{"compound": "cubic In2O3", "system": "osmium-for-indium substitution (OsIn), on the In site with 6 O neighbours at a mean 2.18 Å, net spin 3 μB at charge +2 and 2 μB at charge +1", "method": "r²SCAN", "ΔQ (+2/+1) [amu^½ Å]": 1.41, "maximum atomic displacement between charge states +2 and +1 [angstrom]": 0.09}
{"compound": "monoclinic ZrO2", "space_group": "#14", "system": "bismuth-for-zirconium substitution (BiZr), net spin 1 μB at charge 0 and 0 μB at charge -1", "method": "HISS", "remark": "one charge is never the lowest (negative U)", "ΔQ (0/-1) [amu^½ Å]": 1.46, "maximum atomic displacement between charge states 0 and -1 [angstrom]": 0.15}
{"compound": "wurtzite BeO", "space_group": "#186", "system": "hydrogen at an interstitial site (H_{i}), net spin 0 μB at charge +1 and 1 μB at charge 0, in a metastable form at charge 0", "method": "DD-r2SCAN", "remark": "one charge is never the lowest (negative U)", "ΔQ (+1/0) [amu^½ Å]": 2.01, "maximum atomic displacement between charge states +1 and 0 [angstrom]": 0.40}
{"compound": "vacant O site near the junction of Si2N2O with the (001) surface of Si", "system": "4.0 Å into the amorphous Si2N2O from interface 1, at a site bonded to 2 Si", "method": "HSE", "remark": "one site in one model; one charge is only metastable; this method missed its lab check; includes rebonding", "ΔQ (+1/0) [amu^½ Å]": 9.5}
{"compound": "α-Al2O3", "space_group": "#167", "system": "carbon-for-aluminum substitution (CAl), net spin 1 μB at charge +2 and 0 μB at charge +1", "method": "r²SCAN", "ΔQ (+2/+1) [amu^½ Å]": 1.20, "maximum atomic displacement between charge states +2 and +1 [angstrom]": 0.11}
{"compound": "4H-SiC", "space_group": "#186", "system": "magnesium–silicon defect pair (MgSi–SiC), on the quasi-cubic site of C and the quasi-cubic site of Si, net spin 1 μB at charge +1 and 0 μB at charge 0, in a metastable form at charge +1", "method": "r²SCAN", "remark": "one charge is never the lowest (negative U)", "ΔQ (+1/0) [amu^½ Å]": 0.70, "maximum atomic displacement between charge states +1 and 0 [angstrom]": 0.09}
{"compound": "HfZrO4", "space_group": "Pc", "system": "N on O's site, on the O site with 2 Hf + 2 Zr neighbours at a mean 2.19 Å, and after taking an electron on the O site with 2 Hf + 2 Zr neighbours at a mean 2.19 Å, net spin 0 μB at charge +5 and 1 μB at charge +4, in a metastable form at charge +4", "method": "DD-r2SCAN", "remark": "it has rearranged away from the named sites; one charge is never the lowest (negative U); an unsure charge correction; a lower structure may be missing", "ΔQ (+5/+4) [amu^½ Å]": 5.27, "maximum atomic displacement between charge states +5 and +4 [angstrom]": 0.31}
{"compound": "rutile GeO2", "system": "technetium-for-germanium substitution (TcGe), net spin 2 μB at charge +1 and 3 μB at charge 0", "method": "HISS", "ΔQ (+1/0) [amu^½ Å]": 1.11, "maximum atomic displacement between charge states +1 and 0 [angstrom]": 0.09}
{"compound": "O interstitial near the amorphous Al2O3/amorphous SiO2 interface", "system": "2.6 Å into the amorphous Al2O3 from interface 1, bonded to 1 Al + 1 Si at charge +1, bonded to 1 Al + 1 Si at charge -2", "method": "HSE", "remark": "one site in one model; the glass itself may hold the carrier; includes a wider rearrangement of the stack; the defect moves or rebonds away from this site; not converged with the cell's size; its depth differs with its charge; this method missed its lab check; includes rebonding", "ΔQ (+1/-1) [amu^½ Å]": 27.2}
{"compound": "near-interfacial O vacancy in the HfO2/GaAs(001) heterostructure (Ga-terminated substrate)", "system": "3.5 Å into the amorphous HfO2 from interface 2, the lower cation-terminated (001) face of GaAs against HfO2, at a site bonded to 2 Hf", "method": "HSE", "remark": "one site in one model; one charge is only metastable; includes a wider rearrangement of the stack; the defect moves or rebonds away from this site; a lower structure may be missing; this method missed its lab check; includes rebonding", "ΔQ (+2/0) [amu^½ Å]": 24.7}
{"compound": "GaP", "system": "silver-for-gallium substitution (AgGa), net spin 2 μB at charge 0 and 1 μB at charge -1", "method": "HSE", "remark": "the spin is unsure", "ΔQ (0/-1) [amu^½ Å]": 1.82, "maximum atomic displacement between charge states 0 and -1 [angstrom]": 0.07}
{"compound": "cubic Y2O3", "space_group": "#206", "system": "calcium-for-yttrium substitution (CaY), on the Y site with 6 O neighbours at a mean 2.28 Å, net spin 2 μB at charge +1 and 1 μB at charge 0", "method": "DD-r2SCAN", "remark": "the same atoms are lower as another defect", "ΔQ (+1/0) [amu^½ Å]": 2.84, "maximum atomic displacement between charge states +1 and 0 [angstrom]": 0.16}